DFT results

Formula; Symmetry; Case; Theory; Remark; Result
Cr-Au compound Cr3Au5; Cmmm, no. 65; (001) biaxial strain, ε = +3%; DFT-PBEsol; not the ground state; "maximum distance from Cr to its first-shell neighbors 3.093 angstrom; lattice strain Δd/d0 of the (001) planes -3.781 %"
La-In-Ga compound La3In2Ga; P-3m1, no. 164; (11-20) biaxial strain, ε = -0.8%; DFT-HSE06; -; theoretical energy band gap 0.0 eV